DFT results

Formula  Symmetry  Method  Epitaxial strain on iron (001) at the optimal symmetry-conserving lattice match [%]  Smallest commensurate supercell area on Fe(001) with at most 2% strain [Å²]  Epitaxial strain on Fe(001) (best simple symmetry-preserving lattice match) [%]  Lattice mismatch strain with Fe(001) at the best simple match [%]
Ca2Sm2MgMn4As4O4  I4/mmm  DFT (r2SCAN)  0.9  16  0.9  0.9
BaLaFe<sub>2</sub>O<sub>5</sub>  P4/mmm  DFT (r2SCAN)  2.1  140  2.1  2.1